DFT results

r2SCAN+U predicts that tetragonal AlVAsO6 (P4_2nm) has a V NQCC (absolute value) of 11.9 MHz, a highest ν_NQR(V) of 2.54 MHz, an arsenic electric field gradient (Vzz) of -1.27 ×10²¹ V/m², an arsenic electric field gradient (EFG) asymmetry parameter of 0.29, an As NQCC (absolute value) of 9.53 MHz and a highest ν_NQR(As) of 4.83 MHz.
r2SCAN+U gives orthorhombic CaCoTe2O8 (Cmmm) a Co NQCC (absolute value) of 133 MHz, a highest ν_NQR(Co) of 26.6 MHz, a tellurium electric field gradient (Vzz) of -24.7 ×10²¹ V/m² and a tellurium electric field gradient (EFG) asymmetry parameter of 0.38.